Computed values

triclinic CrTi2O5(010) surface in P-1, terminated by O over O and 2 Ti, from the bulk band edges | r2SCAN+U | ionization potential 4.7 eV
orthorhombic AgCoPtO4(101) surface in Imma, terminated by half a layer of Co over Ag, from the bulk band edges | HSE06 | ionization potential 5.1 eV
tetragonal Al2MoO6(101) surface in P42/mnm, terminated by O over Al, O, O and Mo, from the bulk band edges | HSE06 | ionization potential 7.6 eV
rhombohedral Mg2ScTaO6(11-20) surface in R3, terminated by O over O and O, from the bulk band edges | HSE06 | ionization potential 8.2 eV
orthorhombic SrCa3Sn2(011) surface in Pmc21, terminated by CaSn over Sr, from the bulk band edges | r²SCAN | ionization potential 3.2 eV
monoclinic SnGe2O6(100) surface in C2/c, terminated by O over Sn, from the bulk band edges | HSE06 | ionization potential 9.6 eV
monoclinic Pb2PdBr6(100) surface in P21/c, terminated by Br over Pb, from the bulk band edges | HSE06 | ionization potential 7.3 eV
AlSbO4 in I41md, (100) surface, ending in O over AlSbO2, from the bulk band edges | r²SCAN | ionization potential 8.2 eV
orthorhombic NaHF2(010) surface in Pnnm, terminated by F over NaH, from the bulk band edges | r²SCAN | ionization potential 9.2 eV
K3GaTe3 in P21/c, (011) surface, ending in Te over K and Ga, from the bulk band edges | r2SCAN+rVV10 | ionization potential 4.9 eV
monoclinic ZrGe2O6(11-1) surface in C2/c, terminated by O over Ge, from the bulk band edges | r²SCAN | ionization potential 8.6 eV
GaAl7N8 in Cm, (021) surface, ending in Al4N4 over GaAl3N4, from the bulk band edges | r²SCAN | ionization potential 6.1 eV